Computed values

Calculations on BaNaO4Pa [Imma] with r²SCAN yield an electron occupation of the 5p subshell per barium atom of 5.9, a mean energy of the filled barium 5p states measured from the valence band edge of -10.60 eV, an electron occupation of the 6d subshell per protactinium atom of 1.7, a mean energy of the filled protactinium 6d states measured from the valence band edge of -2.53 eV, an electron occupation of the 5f subshell per protactinium atom of 1.5 and a mean energy of the filled protactinium 5f states measured from the valence band edge of -1.21 eV. Calculations on As2La6SbSe3 [C2/m] with r2SCAN+rVV10 yield an atomic volume of 29.7 Å^3/atom. With r²SCAN, we obtain for Fe7Pt [Im-3m] a Pt magnetic moment of 0.58 μ_B. With r²SCAN, we obtain for GaIn3Sr4 [Pmm2] a nearest-neighbour bond length d(In–Ga) of 2.98 angstrom, a dNN(In–In) of 3.03 angstrom, a nearest-neighbour bond length d(Sr–Ga) of 3.42 angstrom and a nearest-neighbour bond length d(Sr–In) of 3.43 angstrom. Calculations on Mg8RhIn5 [I-4] with r²SCAN yield an average net Bader charge per Mg atom of 1.42 e, an average net Bader charge per Rh atom of -4.32 e and an average net Bader charge per In atom of -1.41 e. Calculations on Al4AuCa2Ga3 [P-4m2] with r²SCAN yield an electron occupation of the 3p subshell per aluminum atom of 2.3 and a DOS-weighted average of E − EF over occupied Al 3p states of -3.65 eV. Calculations on Cu3In5Y2 [Ibam] with r²SCAN yield a Vzz(Y) of 3.45 ×10²¹ V/m² and a ηQ(Y) of 0.17. With r2SCAN+rVV10, we obtain for NiNpRbSe3 [P21/m] a magnitude of the spin contribution to the nickel magnetic moment in the presence of SOC of 1.10 μ_B, a magnitude of the spin contribution to the neptunium magnetic moment in the presence of SOC of 3.23 μ_B and a magnitude of the spin contribution to the selenium magnetic moment in the presence of SOC of 0.11 μ_B. With r2SCAN+rVV10, we obtain for As2SeSn6Te3 [C2/m] a ρλ along the worst axis of 23.0 ×10⁻¹⁶ Ω m². With r2SCAN+rVV10, we obtain for Br3Dy [C2/m] an electron band mass of 1.00 m0. With r2SCAN+U, we obtain for MnNaO8S2 [C2/m] a Vzz(Na) of -1.09 ×10²¹ V/m², a ηQ(Na) of 0.39, an unsigned quadrupole coupling constant (QCC) of Na of 2.74 MHz, a highest NQR transition frequency for Na of 1.40 MHz, a Vzz(Mn) of 6.22 ×10²¹ V/m² and a ηQ(Mn) of 0.07. Calculations on RaS2SeV [Amm2] with r2SCAN+rVV10 yield a formation energy from the elements of -1.58 eV per atom. With r²SCAN, we obtain for CsK2 [P63/mmc] an elastic shear modulus of 1.3 GPa, a modulus of elasticity in tension of 3.3 GPa, a Poisson's ratio of 0.30, a theoretical density of 1.26 g cm⁻³, a B of 2.7 GPa and an AU of 0.07. Calculations on Pd4PtTi2 [C2/m] with r²SCAN yield a mean atoms-in-molecules (AIM) basin volume for Ti of 9.6 Å3, a mean atoms-in-molecules (AIM) basin volume for Pd of 16.8 Å3 and a mean atoms-in-molecules (AIM) basin volume for Pt of 18.5 Å3. With r²SCAN, we obtain for Nb2Si2Ti [P4/mbm] an ε2 at 0.5 eV excluding the intraband (Drude) term of 54, an ε2 at 0.75 eV excluding the intraband (Drude) term of 47, an ε2 at 1 eV excluding the intraband (Drude) term of 42, an ε2 at 1.25 eV excluding the intraband (Drude) term of 39, an ε2 at 1.5 eV excluding the intraband (Drude) term of 30 and an ε2 at 2 eV excluding the intraband (Drude) term of 21. Calculations on Fe2O4Sr [P21/c] with r2SCAN+U yield a second-order elastic constant C44 of 32.8 GPa, a second-order elastic constant C55 of 28.9 GPa, a second-order elastic constant C66 of 28.4 GPa, a second-order elastic constant C15 of -4.6 GPa, a second-order elastic constant C25 of -3.0 GPa and a second-order elastic constant C35 of -8.0 GPa. Calculations on V [Pmma] with r²SCAN yield a plasma frequency of 6.43 eV, an rms Fermi velocity ⟨v_F²⟩^(1/2) of 4.21 ×10⁵ m/s, a product of resistivity and mean free path of 5.33 ×10⁻¹⁶ Ω m², a minimum unscreened plasma frequency of 5.38 eV, a ħω_p (max) of 7.03 eV and an electrical resistivity times electron mean free path (ρ·λ) for transport along the best axis of 4.66 ×10⁻¹⁶ Ω m². Experimentally, V (Im-3m) has a plasma energy of 4.92 eV (from infrared Drude fit, optical). Calculations on NbW2 [I4/mmm] with r²SCAN yield a real part of the dielectric function at 633 nm of -2.5 and an imaginary part of the relative permittivity at 633 nm of 24. With r²SCAN, we obtain for Hf5Sn3 [P63/mcm] (remark: metallic, and in good metals electrons carry most of the heat) a Pugh's ratio B/G of 2.25, a vl of 4.03 km/s, a shear wave velocity of 2.13 km/s, an average sound velocity of 2.38 km/s, a ΘD of 254 K and an amorphous limit of the lattice thermal conductivity of 0.59 W/mK. Calculations on Co2MnTi [P4/mmm] with r²SCAN yield a ρλ along the worst axis of 28.5 ×10⁻¹⁶ Ω m² and a current spin polarisation P of 68 %. With r²SCAN, we obtain for Ca2YSbO6 [R3] a second-order elastic constant C15 of -9.6 GPa. With r2SCAN+rVV10, we obtain for CdZnTe2 [P3m1] a valence-band separation Ev1 − Ev2 of 0.00 eV. With r²SCAN, we obtain for AlPd3Ti2 [Cmmm] a mean atoms-in-molecules (AIM) basin volume for Ti of 10.9 Å3, a mean atoms-in-molecules (AIM) basin volume for Pd of 21.0 Å3 and a mean atoms-in-molecules (AIM) basin volume for Al of 6.1 Å3. Calculations on C15H11IO4 [P-1] with r2SCAN+rVV10 yield an average net Bader charge per C atom of 0.25 e, an average net Bader charge per H atom of 0.07 e, an average net Bader charge per O atom of -1.19 e and an average net Bader charge per I atom of 0.15 e. Calculations on K6Na3GaP4 [P63/mmc] with r2SCAN+rVV10 yield a formation energy from the elements of -0.52 eV per atom. Calculations on CrFeRb2Se4 [Fddd] with HSE06 yield a calculated smallest direct gap of 1.79 eV. Calculations on Ba2H5Rh [I4mm] with r²SCAN yield an effective mass of conduction electrons within the a–b plane of 1.3 m0 and a c-axis electron effective mass of 0.65 m0. Calculations on KTl [P63/mmc] with r²SCAN yield a quasi-static Q_LSPR (−ε1/ε2) at 633 nm of 0.57, a percentage of solar radiation absorbed by an opaque slab of 44 %, a visible light transmittance of a 10 nm film of 40 %, a spectral width of the indefinite-permittivity range of 0.00 eV and an average interband ε₂ between 800 and 2500 nm of 31. With r²SCAN, we obtain for NS3Sc8Se3 [R-3m] a mean atoms-in-molecules (AIM) basin volume for Sc of 12.5 Å3, a mean atoms-in-molecules (AIM) basin volume for N of 16.2 Å3, a mean atoms-in-molecules (AIM) basin volume for Se of 30.3 Å3 and a mean atoms-in-molecules (AIM) basin volume for S of 26.7 Å3. With r2SCAN+rVV10, we obtain for F2O6RhS2 [P-1] a Pugh's ratio B/G of 1.61, a vl of 3.61 km/s, a shear wave velocity of 2.10 km/s, an average sound velocity of 2.33 km/s, a ΘD of 293 K and an amorphous limit of the lattice thermal conductivity of 0.78 W/mK. With r²SCAN, we obtain for AlAuBa [P4/nmm] an intensity reflection coefficient at 450 nm of 59 %, an intensity reflection coefficient at 550 nm of 57 %, an intensity reflection coefficient at 633 nm of 55 % and an intensity reflection coefficient at 650 nm of 55 %. Calculations on the 121Sb Mössbauer spectrum of La3NPSb [P21/m] with r2SCAN+rVV10 yield a Sb isomer shift relative to InSb of 1.02 mm/s, a Sb quadrupole interaction eQV_zz of -5.09 mm/s, a Vzz(Sb) of 11.6 ×10²¹ V/m² and a ηQ(Sb) of 0.23.